A substitutional Mo impurity at the Ti site (6-fold site) in cubic Ti₂Ni (#227) (sublattice concentration 1/16) was studied in DFT-PBEsol, where its energy of substitution equals 0.5 eV. Within DFT-r2SCAN, Li substituting for Ta (6-fold site) in TaN (P-62m) (1 in 18) (remark: doubtful) is found to have an energy of substitution of 1.6 eV. Within r2SCAN+D4, Cd substituting for Zn (site 2 of 2) in BeZn3O4 (Pmn21) (1 in 12) is found to have an energy of substitution of 1.3 eV. A substitutional Ge impurity at the In site (site 3 of 3) in tetragonal In₃GaAs₄ (#115) (sublattice concentration 1/12) was studied in DFT-HSE06 (remark: doubtful), where its energy of substitution equals 1.4 eV. A substitutional Cd impurity at the Au site in rhombohedral BaMg₂Au (#160) (sublattice concentration 1/8) was studied in DFT-HSE06 (remark: doubtful), where its energy of substitution equals 1.1 eV. Within DFT-PBEsol, a substitutional Ti impurity at the Nb site in A15 Nb₃In (sublattice concentration 1/24) is found to have an energy of substitution of -0.3 eV. P substituting for Bi (5-fold site) in BiAt (C2/m) (1 in 12) was studied in PET-MAD-S 1.6+D3(BJ) (machine-learned potential), where its energy of substitution equals 1.4 eV. A substitutional Hg impurity at the Au site in cubic AuZnGe (#216) (sublattice concentration 1/8) was studied in SOGGA11 (remark: doubtful: it includes the strain energy of another functional's geometry), where its energy of substitution equals 0.8 eV. Within r2SCAN+rVV10, a substitutional S impurity at the Se site (site 1 of 2) in rhombohedral Pd₃NiSe₆ (#146) (sublattice concentration 1/24) is found to have an energy of substitution of -0.1 eV. Br substituting for Cl in MgInCl3 (Pm-3m) (1 in 24) was studied in DFT (LDA) (remark: doubtful: it includes the strain energy of another functional's geometry), where its energy of substitution equals 0.4 eV. Na substituting for Ni (14-fold site) in Ti3Ni4 (R-3) (1 in 16) was studied in SevenNet-0 (machine-learned potential), where its energy of substitution equals 2.5 eV. A substitutional Au impurity at the Pd site (next to 2 Mn, 2 Ni and 8 Pd) in tetragonal MnPd₆Ni (#123) (sublattice concentration 1/24) was studied in PET-OMat-S (machine-learned potential), where its energy of substitution equals -0.1 eV. Within PET-OMat-S (machine-learned potential), a substitutional Ag impurity at the In site in orthorhombic YCo₂In (#51) (sublattice concentration 1/8) is found to have an energy of substitution of 0.2 eV. Within DFT-r2SCAN, a substitutional Sn impurity at the Mg site in orthorhombic MgZr₂N₃ (#62) (sublattice concentration 1/8) is found to have an energy of substitution of 4.6 eV. A substitutional Pd impurity at the Ag site (13-fold site) in tetragonal Ag₄CuIn (#123) (sublattice concentration 1/16) was studied in DFT-PBEsol, where its energy of substitution equals -0.4 eV. Within PET-MAD-S 1.6 (machine-learned potential), a substitutional Si impurity at the C site in tetragonal Sc₂RuAgC (#123) (sublattice concentration 1/6) is found to have an energy of substitution of 3.2 eV. Te substituting for S (site 1 of 3) in Cd2Zn4S3Se3 (P3m1) (1 in 12) was studied in AM05 (remark: doubtful: it includes the strain energy of another functional's geometry), where its energy of substitution equals 0.7 eV. A substitutional Ge impurity at the In site (next to 2 As and 2 P) in tetragonal In₅GaP₄As₂ (#115) (sublattice concentration 1/10) was studied in DFT-PBEsol, where its energy of substitution equals 1.0 eV. Within r2SCAN-L, C substituting for B in Cr2B (I4/mcm) (1 in 8) (remark: doubtful: it includes the strain energy of another functional's geometry) is found to have an energy of substitution of 1.0 eV. Within PET-OMAD-S (machine-learned potential), a substitutional In impurity at the Sn site (site 1 of 2) in monoclinic SnSi₃C₂Ge₂ (#6) (sublattice concentration 1/4) is found to have an energy of substitution of 0.1 eV. Within DFT-PBEsol, a substitutional Zr impurity at the Ti site (site 1 of 2) in rhombohedral Ti₂NbMo₃N₆ (#146) (sublattice concentration 1/8) is found to have an energy of substitution of 0.7 eV. Within r2SCAN+D3(BJ)-ATM, a substitutional Br impurity at the C site in MAX-phase Mo₂GaC (sublattice concentration 1/8) is found to have an energy of substitution of 4.0 eV. Within optB88-vdW, a substitutional W impurity at the Mo site in tetragonal MoCuAl₄ (#123) (sublattice concentration 1/4) (remark: doubtful: it includes the strain energy of another functional's geometry) is found to have an energy of substitution of 0.5 eV. Within MS-B86bl, a substitutional Zr impurity at the Hf site (6-fold site) in orthorhombic Hf₅IrGa₂ (#69) (sublattice concentration 1/20) (remark: doubtful: it includes the strain energy of another functional's geometry) is found to have an energy of substitution of -0.1 eV. A substitutional Pt impurity at the Mo site in orthorhombic MoP₂ (#36) (sublattice concentration 1/12) was studied in PET-MAD-S 1.6 (machine-learned potential), where its energy of substitution equals 1.9 eV. Within PET-OMAD-S (machine-learned potential), Pd substituting for Nb in L12 NbRu3 (Pm-3m) (1 in 8) is found to have an energy of substitution of 2.0 eV. N substituting for O (site 3 of 4) in SrLaTi2O6 (Pmn21) (1 in 24) was studied in SCAN+rVV10 (remark: doubtful: it includes the strain energy of another functional's geometry), where its energy of substitution equals 2.9 eV. A substitutional Al impurity at the Ga site (site 1 of 3) in orthorhombic Ca₂IrPd₃Ga₄ (#21) (sublattice concentration 1/12) was studied in DFT-HSE06, where its energy of substitution equals -0.2 eV. Within mBEEF, a substitutional Br impurity at the S site in monoclinic HfTaS₂Se₂ (#12) (sublattice concentration 1/12) (remark: doubtful: it includes the strain energy of another functional's geometry) is found to have an energy of substitution of -0.3 eV. A substitutional Pb impurity at the Ge site in monoclinic K₃GeSe₃ (#12) (sublattice concentration 1/4) was studied in TM (remark: doubtful: it includes the strain energy of another functional's geometry), where its energy of substitution equals 1.0 eV. Within PET-OMat-S (machine-learned potential), a substitutional Hg impurity at the Ag site (site 2 of 2) in monoclinic PtAgO₂ (#10) (sublattice concentration 1/6) is found to have an energy of substitution of 0.3 eV. A substitutional Sr impurity at the Ba site in tetragonal BaYIn₂ (#123) (sublattice concentration 1/8) was studied in PET-OMat-S (machine-learned potential), where its energy of substitution equals 0.0 eV.